Computed values

[DFT-r2SCAN] Ni2 O4 Sc1 (I4₁/a, No. 88): volume = 9.5 Å³/atom
[DFT-r2SCAN] Mn2 Na3 S4 (C2/c, No. 15): magnetic moment = 0.00 μB/atom
[r2SCAN+rVV10] In2SnTe4 (I-4): density = 5.77 g/cm³, cohesive energy = 2.97 eV/atom
[DFT-PBE] CaY2Ir6 (I41/amd): volume = 18.1 Å³/atom
[DFT-r2SCAN] BaLu2Si2 (P-3m1): volume = 31.9 Å³/atom
[DFT-PBE] Bi2 Ca2 Sr1 (P3̄m1, No. 164): volume = 38.7 Å³/atom
[r2SCAN+rVV10] Ag2 Au1 Cl4 (Cmmm, No. 65): magnetic moment = 0.00 μB/atom
[r2SCAN+U+rVV10] Mn3 O8 Pb2 (C2/m, No. 12): calculated band gap = 1.30 eV
[r2SCAN+U] F4 Ni1 V1 (Cmmm, No. 65): gain of a spin spiral over the lowest collinear order = 0.2 meV per magnetic atom, twist of the spin spiral = 186 ° per nm, period of the spin spiral = 19 Å, angle from collinear of the spiral's nearest spins that turn = 59 °
[DFT-r2SCAN] Co1 La1 Sb2 (P4/nmm, No. 129): density = 7.42 g/cm³, states at Fermi level = 0.50 per eV per atom
[DFT-PBE] Ca1 Mn1 O6 Si2 (C2/c, No. 15): magnetic moment = 0.00 μB/atom
[r2SCAN+U] Cr2 F12 V3 (P2, No. 3): volume = 11.8 Å³/atom